Compound, Case, Functional, Remark, Result
rearranged form of amorphous SiO2 with F, "one impact of a neutral 15 eV Ar atom, incident along the normal, on a line that passes 0.56 Å from F 1.4 Å below the top and 0.92 Å from Si 2.3 Å below the top, slab at 0 K, depths below the host's highest atom, negative above it", r2SCAN molecular dynamics, "one trajectory, not a mean; a learned potential made the glass", distance from the projectile to the nearest atom at 1.3 fs 3.27 Å; distance from the projectile to the nearest atom at 8.9 fs 2.63 Å; distance from the projectile to the nearest atom at 16.7 fs 2.03 Å; distance from the projectile to the nearest atom at 23.8 fs 1.75 Å; distance from the projectile to the nearest atom at 27.8 fs 1.83 Å; distance from the projectile to the nearest atom at 47.5 fs 2.10 Å
clean W(100) surface, "one impact of a neutral 15 eV He atom, incident along the normal, on a line that passes 0.81 Å from W at the top and 1.67 Å from W 1.5 Å below the top, slab at 0 K, depths below the host's highest atom, negative above it", r2SCAN molecular dynamics, "one trajectory, not a mean", distance from the projectile to the nearest atom at 14.1 fs 1.64 Å; distance from the projectile to the nearest atom at 16.8 fs 2.09 Å; distance from the projectile to the nearest atom at 22.5 fs 1.36 Å; distance from the projectile to the nearest atom at 28.5 fs 1.98 Å; distance from the projectile to the nearest atom at 31.1 fs 2.57 Å; distance from the projectile to the nearest atom at 36.1 fs 3.67 Å
bare Pt(111), "one impact of a neutral 6.8 eV Xe atom, incident at 45° from the normal, on a line that passes 1.61 Å from Pt at the top and 1.20 Å from Pt at the top, slab at 0 K, depths below the host's highest atom, negative above it", r2SCAN molecular dynamics, "one trajectory, not a mean", distance from the projectile to the nearest atom at 108.4 fs 2.32 Å; distance from the projectile to the nearest atom at 133.7 fs 2.50 Å; distance from the projectile to the nearest atom at 187.5 fs 2.77 Å; distance from the projectile to the nearest atom at 239.9 fs 3.11 Å; distance from the projectile to the nearest atom at 316.7 fs 4.14 Å; distance from the projectile to the nearest atom at 368.3 fs 4.65 Å
"bare Si(100), with buckled dimers (p(2×2))", "one impact of a neutral 75 eV Ar atom, incident along the normal, aimed at a point 0.1 Å from the highest Si atom, on a line that passes 0.10 Å from Si at the top and 1.82 Å from Si 1.4 Å below the top, slab at 0 K, depths below the host's highest atom, negative above it", r2SCAN molecular dynamics, "one trajectory, not a mean", distance from the projectile to the nearest atom at 0.7 fs 3.78 Å; distance from the projectile to the nearest atom at 4.1 fs 3.13 Å; distance from the projectile to the nearest atom at 7.5 fs 2.48 Å; distance from the projectile to the nearest atom at 11 fs 1.85 Å; distance from the projectile to the nearest atom at 14.7 fs 1.31 Å; distance from the projectile to the nearest atom at 16.4 fs 1.25 Å
clean Mo(110) surface, "one impact of a neutral 25 eV F atom, incident along the normal, aimed at a point 0.1 Å from the highest Mo atom, on a line that passes 0.10 Å from Mo at the top and 1.47 Å from Mo 2.1 Å below the top, slab at 0 K, depths below the host's highest atom, negative above it", r2SCAN molecular dynamics, "one trajectory, not a mean", distance from the projectile to the nearest atom at 0.5 fs 3.06 Å; distance from the projectile to the nearest atom at 4.3 fs 2.43 Å; distance from the projectile to the nearest atom at 7.9 fs 1.79 Å; distance from the projectile to the nearest atom at 12.8 fs 1.16 Å; distance from the projectile to the nearest atom at 19.7 fs 2.07 Å; distance from the projectile to the nearest atom at 24.8 fs 2.95 Å
bare Cu(111), "one impact of a neutral 25 eV Ar atom, incident along the normal, aimed at a point 0.1 Å from the middle of the widest gap between the top atoms, on a line that passes 1.36 Å from Cu at the top and 1.47 Å from Cu at the top, slab at 0 K, depths below the host's highest atom, negative above it", r2SCAN molecular dynamics, "one trajectory, not a mean", distance from the projectile to the nearest atom at 36.6 fs 1.70 Å; distance from the projectile to the nearest atom at 78.4 fs 2.62 Å; distance from the projectile to the nearest atom at 106.8 fs 2.81 Å; distance from the projectile to the nearest atom at 129.2 fs 3.19 Å; distance from the projectile to the nearest atom at 149.5 fs 3.65 Å; distance from the projectile to the nearest atom at 169.3 fs 4.09 Å
"fluorinated monoclinic HfO2(-111), with 18.3 F per nm²", "one impact of a neutral 15 eV Ar atom, incident along the normal, aimed at a point 0.1 Å from the highest Hf atom, on a line that passes 0.54 Å from F 1.8 Å above the top and 0.10 Å from Hf at the top, slab at 0 K, depths below the host's highest atom, negative above it", r2SCAN molecular dynamics, "one trajectory, not a mean", distance from the projectile to the nearest atom at 64.2 fs 2.39 Å; distance from the projectile to the nearest atom at 92.9 fs 2.69 Å; distance from the projectile to the nearest atom at 119.9 fs 2.23 Å; distance from the projectile to the nearest atom at 140.9 fs 2.71 Å; distance from the projectile to the nearest atom at 182.9 fs 3.10 Å; distance from the projectile to the nearest atom at 203.9 fs 3.48 Å
graphite (0001), "one impact of a neutral 48 eV Ar atom, incident along the normal, on a line that passes 0.70 Å from C at the top and 0.72 Å from C at the top, slab at 0 K, depths below the host's highest atom, negative above it", r2SCAN molecular dynamics, "one trajectory, not a mean", distance from the projectile to the nearest atom at 34.9 fs 2.21 Å; distance from the projectile to the nearest atom at 70.6 fs 1.77 Å; distance from the projectile to the nearest atom at 102.9 fs 2.56 Å; distance from the projectile to the nearest atom at 113.1 fs 3.10 Å; distance from the projectile to the nearest atom at 122.9 fs 3.53 Å; distance from the projectile to the nearest atom at 141.9 fs 3.83 Å
rearranged form of amorphous Si3N4 with F and NH, "one impact of a neutral 25 eV Ar atom, incident along the normal, on a line that passes 0.33 Å from H 1.0 Å below the top and 0.78 Å from N 1.8 Å below the top, slab at 0 K, depths below the host's highest atom, negative above it", r2SCAN molecular dynamics, "one trajectory, not a mean; a learned potential made the glass", distance from the projectile to the nearest atom at 37.5 fs 2.33 Å; distance from the projectile to the nearest atom at 49.7 fs 2.66 Å; distance from the projectile to the nearest atom at 82 fs 2.34 Å; distance from the projectile to the nearest atom at 161.3 fs 2.21 Å; distance from the projectile to the nearest atom at 227.8 fs 2.73 Å; distance from the projectile to the nearest atom at 271.7 fs 3.60 Å
one-layer-thick 2D MoS₂, "one impact of a neutral 25 eV Ar atom, incident along the normal, aimed at a point 0.1 Å from the highest Mo atom, on a line that passes 1.77 Å from S at the top and 1.80 Å from S at the top, slab at 0 K, depths below the host's highest atom, negative above it", r2SCAN molecular dynamics, "one trajectory, not a mean", distance from the projectile to the nearest atom at 1.2 fs 3.72 Å; distance from the projectile to the nearest atom at 7.1 fs 3.16 Å; distance from the projectile to the nearest atom at 13.1 fs 2.65 Å; distance from the projectile to the nearest atom at 19.4 fs 2.24 Å; distance from the projectile to the nearest atom at 27 fs 2.04 Å; distance from the projectile to the nearest atom at 38.4 fs 1.84 Å
(100) face of Si₀.₅Ge₀.₅ with a dimer reconstruction of 2×1 periodicity and one chemisorbed chlorine per dimer atom, "one impact of a neutral 25 eV Ar atom, incident along the normal, aimed at a point 0.1 Å from the middle of the widest gap between the top atoms, on a line that passes 1.85 Å from Ge 1.2 Å below the top and 0.23 Å from Ge 2.5 Å below the top, slab at 0 K, depths below the host's highest atom, negative above it", r2SCAN molecular dynamics, "one trajectory, not a mean", distance from the projectile to the nearest atom at 37.1 fs 2.68 Å; distance from the projectile to the nearest atom at 43.3 fs 2.32 Å; distance from the projectile to the nearest atom at 57.2 fs 1.60 Å; distance from the projectile to the nearest atom at 70.1 fs 2.22 Å; distance from the projectile to the nearest atom at 129.8 fs 3.13 Å; distance from the projectile to the nearest atom at 183.8 fs 3.03 Å